compound & space group & case & method & remark & result \\
\hline
cubic BAs & - & boron–arsenic divacancy, lowest-energy configuration for each charge state & DD-r2SCAN & not checked against measurements & relaxation volume (charge +1, Fermi level at the valence band top) 1.2 Å³; relaxation volume (charge +1, Fermi level at the conduction band bottom) 0.2 Å³; slope of the formation energy with tensile biaxial strain in the (001) plane (charge +1, Fermi level at the valence band top) -17 meV/%; slope of the formation energy with tensile strain under uniaxial stress along [110] (charge +1, Fermi level at the valence band top, minimum over orientations) -22 meV/%; slope of the formation energy with tensile strain under uniaxial stress along [110] (charge +1, Fermi level at the valence band top, maximum over orientations) 5 meV/% \\
monoclinic P21/c Hf₀.₅Zr₀.₅O₂ with 12.5% cation-site Sm doping and 3.12% of O sites vacant for charge compensation & - & stress-free, Hf₁₄Zr₁₄Sm₄O₆₂ SQS supercell, one configuration & r2SCAN+rVV10 & - & effective coordination number of O 3.3; mean bond length of O 2.143 Å \\
gaseous Sb2 & - & name: diantimony & ωB97X-D3(BJ) & - & zero-point energy 0.021 eV; harmonic wavenumber 335 cm-1 \\
SiH(CH₃)₃ + HCOOH → Si(CH₃)₃(OCHO) + H₂ protolysis transition state in the gas phase & - & S = 0 pathway & ωB97X-D3(BJ) & - & magnitude of the imaginary frequency 768 cm-1; Si-H distance (additional bond between the two reactants) 2.20 Å; Si-H Mayer bond order (additional bond between the two reactants) 0.15; total Hirshfeld charge on the first reactant's atoms 0.08 e \\
two-atom system of uncharged Li and Sr in free space & - & lowest-energy state found, with respect to the isolated atoms & scalar-relativistic LDA & not checked against measurements & interaction energy (2.4 Å apart) 0.719 eV; interaction energy (2.6 Å apart) 0.365 eV; interaction energy (2.8 Å apart) -0.012 eV; interaction energy (3 Å apart) -0.240 eV \\
amorphous SiO₂ with 4.1 OH groups per square nanometer & - & reaction O-H* + SiMe3(NC4H8) → O-SiMe2(NC4H8)* + CH4 (first ligand exchange), 1.45 nm² supercell & rev-vdW-DF2//r2SCAN+rVV10 & r2SCAN+rVV10 missed its lab check on barriers; a barrierless path may exist; one patch of a glass that a learned potential made; the reference surface relaxed to a lower form & activation barrier (from the adsorbed state) 1.53 eV; transition-state energy (relative to the separated reactants) 0.42 eV; reverse barrier (from the adsorbed products) 2.22 eV \\
Cl at the Ir(111)/TiN(111) coincidence interface with N-terminated TiN & - & solute coverage 1 atom per 1.02 nm², 16:13 coincidence cell, 13.9° rotation, TiN strained 0.8% and 0.8% & DFT (PBEsol) & the same calculation in r2SCAN missed its lab check; an idealized interface, with no sites tried inside the TiN & Rice-Wang change in the work of separation per solute atom (negative if embrittling) (solute on the TiN fracture surface) -1.92 eV \\
the aqueous cleavage of the Al-O bond of Al(OH)2(H2O)-OSi(OH)3 (a cluster model of a silicate of Al) by two HF & - & 3 further explicit waters, etchant at 1 mol/L, its parts already together, a path on which the metal first binds the new group & ωB97M-V/SMD//B3LYP-D4 & this method missed its lab check; the change with temperature is unreliable; the metal has fewer neighbors than in many solids, so may react far more easily than its film; the metal may hold too few waters; ωB97M-V's barriers on metals are below measured ones; forms with a further bridge, which can be much lower, were left out & Gibbs energy barrier at 80 °C (largest rise from the reactants or any minimum reached first) 45.1 kJ/mol; log10 of the Eyring rate per bond in s⁻¹ (80 °C, 1 mol/L of preassociated etchant) 6.2 \\
S diffusion in bulk Cu & - & - & DFT (r2SCAN) & this method missed its lab check & activation energy including any defect formation 1.47 eV \\
(221)/[1-10] symmetric tilt GB of β-Sn & - & - & RPBE & not checked against measurements; the work of separation may be too high; the boundary is a wide layer & work of separation 0.50 J/m² \\
Cl replacing Al at the Σ11(113)[1-10] symmetric tilt GB of L1_2-Al3Sc & - & substituting for Al 2.6 Å from the boundary plane, one solute atom per 1.11 nm² & DFT (r2SCAN) & not checked against measurements & segregation energy from a substitutional site in bulk Al3Sc (negative if bound) -0.58 eV \\
La₂PI₂ & P-3m1 & geometry optimized at the r²SCAN level & DFT (PBEsol) & without dispersion, so weakly bound layers or chains may lie too far apart & ballistic conductance per area (across the (0001) plane) 0.0296 ×10¹⁵ S/m²; ballistic conductance per area (across the (10-10) plane) 0.249 ×10¹⁵ S/m²; ballistic conductance per area (across the (11-20) plane) 0.252 ×10¹⁵ S/m²; ballistic conductance per area (across the (10-11) plane) 0.236 ×10¹⁵ S/m² \\
Si2N2O on Si(001) & - & Si dangling bond (backed by three Si, a centre of the Pb family) near the interface, 0.8 Å into the Si from interface 1, total charge 0, reaction: Si-H + H2O → Si-OH + H2 & DFT (r2SCAN) & one path at one site in one model; the bonds that change differ from those named; not checked against measurements & forward barrier 2.06 eV; reverse barrier 2.29 eV; reaction energy (final less initial state) -0.23 eV \\
Al & Fm-3m & suspended 0.95 nm diameter [111]-oriented nanowire, periodic cell containing 31 atoms & DFT (r2SCAN) & - & mean change in bond length on relaxing from the ideal cut -2.3 %; largest distance between nuclei across the wire 8.3 Å \\
low-density a-InGaZnO₄ (ρ = 5.53 g/cm³) & - & Zn atom (bonded to 5 O at 1.92 to 2.23 Å), sample 2, generated by quenching, no defect introduced & r2SCAN with semicore states & such values missed their lab check; a learned potential made the glass & quadrupole coupling C_Q of ⁶⁷Zn -28.1 MHz \\
bond scission of adsorbed BH₂I that gives BH₂* and I* on molybdenum (111) & - & - & harmonic transition-state theory on r2SCAN+rVV10//rev-vdW-DF2 & the same calculation in rev-vdW-DF2 missed its lab check on barriers; no saddle was found on the path; a reactant or product has no intact minimum & log10 of the backward rate constant in s⁻¹ (300 °C, per site at unit coverages) -23.1 \\